{"formula": "ordered Cd0.5Hg0.5S0.25Se0.75", "sg": "Pm, #6", "xc": "DFT-PBEsol", "lattice parameter a [Å]": 6.991, "unit cell dimension b [Å]": 4.279, "unit-cell edge length c [Å]": 7.421, "density ρ [g/cm³]": 6.695, "average nearest-neighbour interatomic distance [Å]": 2.594, "angle β between the conventional lattice vectors a and c [degrees]": 90.03}
{"formula": "Cu2FeSnS4", "sg": "Fmm2, #42", "case": "Al atom occupying a Sn lattice site, 1 out of 4", "xc": "DFT-PBE", "calculated energy gap between occupied and unoccupied states [eV]": 0.000}